First-principles data

When La on Hf's site next to Nb on Hf's site in monoclinic HfO2 (P21/c) (charge -1, spin 1/2, about C1 symmetry, nucleus: Nb with 7 O at 1.97 to 2.27 Å, part of the defect and with the most spin) is calculated with r²SCAN on HSE06 geometries, the net spin on the atom (in its Voronoi cell) is 0.732 electrons. We ran PBEsol on HSE06 geometries on Cl incorporated on the C sublattice next to interstitial F in 4H-silicon carbide (4H polytype, charge +1, spin 1/2, on the hexagonal site of C, about C1 symmetry, nucleus: Si with 4 C at 1.87 to 1.90 Å, 3.15 Å from the atom with the most spin) and found that its net spin on the atom (in its Voronoi cell) is 0.014 electrons. We ran PBEsol on HSE06 geometries on Au on a lattice site next to Bi on a lattice site in silicon (charge -1, spin 1/2, about C1 symmetry, nucleus: Si with 4 Si at 2.36 to 2.37 Å, 3.81 Å from the atom with the most spin, mean of 2 alike) and found that its net spin on the atom (in its Voronoi cell) is 0.028 electrons. When W incorporated on the Hf sublattice next to a native O interstitial in HZO (Pc, monoclinic) (polar orthorhombic phase, Hf and Zr in alternate (001) planes, charge -2, spin 1, about C1 symmetry, nucleus: Hf with 7 O at 2.05 to 2.24 Å, 3.5 Å from the atom with the most spin) is calculated with r²SCAN on HSE06 geometries, the net spin on the atom (in its Voronoi cell) is 0.006 electrons. When N incorporated on the P sublattice next to the Ga vacancy in gallium phosphide (charge -2, spin 1/2, about C1 symmetry, nucleus: P with 3 Ga at 2.33 to 2.37 Å, 3.44 Å from the atom with the most spin) is calculated with PBEsol on HSE06 geometries, the net spin on the atom (in its Voronoi cell) is 0.233 electrons. When Hf on Zr's site next to Nb on Zr's site in monoclinic ZrO2 (P21/c) (charge -1, spin 1, about C1 symmetry, nucleus: Zr with 7 O at 2.07 to 2.26 Å, 3.43 Å from the atom with the most spin) is calculated with r²SCAN on HSE06 geometries, the net spin on the atom (in its Voronoi cell) is 0.013 electrons.